Simulation summary

Calculations on Li2Mg11Cd4Ge2Te18 (C222) with r²SCAN yield a shear modulus of 8 GPa and a Young's modulus of 24 GPa.
Calculations on MgIr3O6 (P21) with r²SCAN yield a shear modulus of 100 GPa and a Young's modulus of 262 GPa.
Calculations on Al7Cu24Sb (Amm2, orthorhombic) with r²SCAN yield a shear modulus of 43 GPa and a Young's modulus of 117 GPa.
With r²SCAN+rVV10, we obtain for ZnGeF6 (R-3) a shear modulus of 38 GPa and a Young's modulus of 88 GPa.
Calculations on Ta5Ge3 (P4mm, tetragonal) with r²SCAN yield a shear modulus of 98 GPa and a Young's modulus of 251 GPa.
Calculations on Ti3Ir2C2 (R-3m) with r²SCAN yield a shear modulus of 141 GPa and a Young's modulus of 355 GPa.
With r²SCAN, we obtain for PtSrC4 (P6/mmm, hexagonal) a shear modulus of 57 GPa and a Young's modulus of 144 GPa.
With r²SCAN, we obtain for Cr2PdO6 (P4_2/mnm, tetragonal) a shear modulus of 108 GPa and a Young's modulus of 283 GPa.